With a hydrogen-like model (on r2SCAN+rVV10's band mass), we obtain for Mg on In's site in In7AlSb8 (space group F-43m) (remark: a hydrogen-like estimate) an E_A − E_V of 0.03 eV and a distance of the deepest charge transition level from the closer band edge of 0.03 eV.
With r2SCAN+rVV10, against HSE06's band edges, we obtain for Ag(Zn) in Se1 Te4 Zn5 (space group P3m1, No. 156) (remark: with a trapped carrier that spread in a larger cell) an E_A − E_V of 0.67 eV and a distance of the deepest charge transition level from the closer band edge of 0.67 eV.
Calculations on Fᵢ in Hg4 Mg1 Se5 (space group I4̄m2, No. 119) with a hydrogen-like model (on r2SCAN+rVV10's band mass) (remark: a hydrogen-like estimate) yield an E_A − E_V of 0.02 eV and a distance of the deepest charge transition level from the closer band edge of 0.02 eV.
Calculations on interstitial F in Cu3PSe4 (space group Pmn21) with a hydrogen-like model (on r2SCAN's band mass) (remark: a hydrogen-like estimate) yield an E_A − E_V of 0.04 eV and a distance of the deepest charge transition level from the closer band edge of 0.04 eV.
Calculations on Ag on Mg's site in Mg4CdSe5 (space group P3m1) with r2SCAN+rVV10, against HSE06's band edges yield an E_A − E_V of 0.80 eV and a distance of the deepest charge transition level from the closer band edge of 0.80 eV.
With a hydrogen-like model (on r2SCAN's band mass), we obtain for C on P's site in BeSiAsP (space group Cc) (remark: a hydrogen-like estimate) an E_A − E_V of 0.05 eV and a distance of the deepest charge transition level from the closer band edge of 0.05 eV.
Calculations on Hg(In) in wurtzite indium arsenide (space group P6₃mc, No. 186) with a hydrogen-like model (on r2SCAN's band mass) (remark: a hydrogen-like estimate) yield an E_A − E_V of 0.04 eV and a distance of the deepest charge transition level from the closer band edge of 0.04 eV.
With r2SCAN, against HSE06's band edges, we obtain for P(Se) in rock-salt magnesium selenide (space group Fm3̄m, No. 225) an E_A − E_V of 0.86 eV and a distance of the deepest charge transition level from the closer band edge of 0.86 eV.
With r2SCAN+rVV10, against HSE06's band edges, we obtain for Li(Pb) in Cs2 O2 Pb1 (space group P1̄, No. 2) an E_A − E_V of 1.30 eV and a distance of the deepest charge transition level from the closer band edge of 1.30 eV.
With r2SCAN, against HSE06's band edges, we obtain for Mg(Si) in 10H-silicon carbide (space group P3m1, No. 156) an E_A − E_V of 0.94 eV and a distance of the deepest charge transition level from the closer band edge of 1.42 eV.
With r2SCAN+rVV10, against HSE06's band edges, we obtain for vanadium substituting for As in As1 Bi1 Te3 (space group P2₁/m, No. 11) an E_A − E_V of 0.35 eV and a distance of the deepest charge transition level from the closer band edge of 0.35 eV.
With r2SCAN, against HSE06's band edges, we obtain for Ag on Zn's site in wurtzite ZnO (space group P63mc) an E_A − E_V of 1.44 eV and a distance of the deepest charge transition level from the closer band edge of 1.09 eV.
With r2SCAN+rVV10, against HSE06's band edges, we obtain for O on C's site in rhombohedral C60 polymer (C) (space group R-3m) an E_A − E_V of 1.00 eV and a distance of the deepest charge transition level from the closer band edge of 0.32 eV.
Calculations on C(As) in As1 Ga1 S1 Zn1 (space group R3m, No. 160) with a hydrogen-like model (on r2SCAN's band mass) (remark: a hydrogen-like estimate) yield an E_A − E_V of 0.04 eV and a distance of the deepest charge transition level from the closer band edge of 0.04 eV.
Calculations on Cu(Be) in Be4 Se1 Te3 (space group P4̄m2, No. 115) with r2SCAN, against HSE06's band edges yield an E_A − E_V of 0.92 eV and a distance of the deepest charge transition level from the closer band edge of 0.92 eV.
Calculations on Sn on Sb's site in Al8SbAs7 (space group F-43m) with r2SCAN, against HSE06's band edges yield an E_A − E_V of 0.81 eV and a distance of the deepest charge transition level from the closer band edge of 0.81 eV.